With r2SCAN+rVV10, we obtain for Dy3Nd (P63/mmc, no. 194) (remark: 4f moments left out) a magnetization M of 0.00 μ_B/atom. With GGA-PBEsol, we obtain for AlV4GeC2 (P-6m2, no. 187) a magnetization M of 0.00 μ_B/atom. With r²SCAN, we obtain for AlCuPt2 (P4/mmm, no. 123) a magnetization M of 0.00 μ_B/atom. With r²SCAN, we obtain for monoclinic Pt3Si a magnetization M of 0.00 μ_B/atom. Calculations on InZn3CuS5 (C2221, no. 20) with r²SCAN yield a magnetization M of 0.00 μ_B/atom. With r²SCAN, we obtain for Ti3SnC (Pm-3m) a magnetization M of 0.00 μ_B/atom. Calculations on FeY2C2 (C2/m, no. 12) with r2SCAN+rVV10 yield a magnetization M of 0.00 μ_B/atom. With r²SCAN, we obtain for SnBaGe3O9 (P-6c2, no. 188) a magnetization M of 0.00 μ_B/atom. Calculations on Sn2CoLa6 (Amm2, no. 38) with r²SCAN yield a magnetization M of 0.00 μ_B/atom. With r²SCAN, we obtain for Ti2WPd (P4/mmm) a magnetization M of 0.00 μ_B/atom. With r2SCANh, we obtain for TiSn7O16 (R-3) a magnetization M of 0.00 μ_B/atom. With r²SCAN, we obtain for HfZrSb (Pnma) a magnetization M of 0.00 μ_B/atom.